DFT results

Q: What does HSE06 give for chalcopyrite CuInS2 (I-42d)?
A: The calculated maximum bandgap in the neighbourhood of the Fermi energy is 1.292 eV and the calculated energy separation between the highest filled and lowest empty states is 1.292 eV.
When CuInS2 (I-42d) is measured, the band gap is 1.5 eV (chalcopyrite).